First-principles data

| Formula | Space group | Case | Functional | Remark | ω_max(Γ) [cm-1] |
|---|---|---|---|---|---|
| MgPo | F-43m | - | PBEsol+SOC | without LO-TO splitting | 214 |
| TaRuNiCu | Pmmm | (001) plane strained biaxially by -0.8% | r²SCAN | without LO-TO splitting | 262 |